| formula | symmetry | case | method | remark | result |
|---|---|---|---|---|---|
| Ir(111), with a quarter layer of O in fcc hollows (2×2) | - | C atom (in C14H17Ru; bonded to 3 C and Ru; one of 2 alike) of the adsorbed product of the step Ru(EtCp)2 → C14H17Ru* + H* (Ru(EtCp)2 dissociates at a C-H bond of an ethyl's CH3), coverage 0.98 per nm² | PBEsol ΔSCF on r2SCAN+rVV10 geometries | not checked against measurements; the product may have lower forms | core-level C 1s binding-energy shift (relative to C bonded to 3 C and Ru in gaseous Ru(EtCp)2, after adding the adsorbate-free surface's work function) -0.15 eV |
| α-quartz SiO2 | P3_221 | copper interstitial defect complexed with a carbon-for-silicon substitution (Cu_i–C_Si), charge +1, atom: C with 4 O at 1.36 to 1.45 Å, part of the defect | HSE06 ΔSCF on r2SCAN geometries | such values missed their lab check | C 1s BE shift referenced to the carbon-on-silicon defect with charge 0 1.08 eV |
| cubic C | Fd-3m | substitutional tin impurity (SnC), charge 0, atom: C with 4 C at 1.54 to 1.57 Å, 3.0 Å from the defect | PBEsol ΔSCF on r2SCAN geometries | such values missed their lab check | C 1s core-electron binding energy shift (ΔCEBE) relative to the pristine lattice 0.10 eV |
| bare Mo(110) slab | - | C atom (in C6H16NSi; bonded to H, N and 2 C; one of 2 alike) of reacted SiH3(NiPr2) (split into C6H16NSi (on Mo) and H (on Mo)), areal coverage of 0.89 per square nanometer | r2SCAN ΔSCF on r2SCAN+rVV10 geometries | not checked against measurements; other products may be lower; the hole is probably overscreened in this small cell; a charge-transfer final state, so the main line may lie higher | core-level C 1s binding-energy shift (relative to C bonded to H, N and 2 C in gaseous SiH3(NiPr2), after adding the adsorbate-free surface's work function) -0.68 eV; final-state (screening) part of the C 1s shift (relative to C bonded to H, N and 2 C in gaseous SiH3(NiPr2), after adding the adsorbate-free surface's work function) -1.52 eV |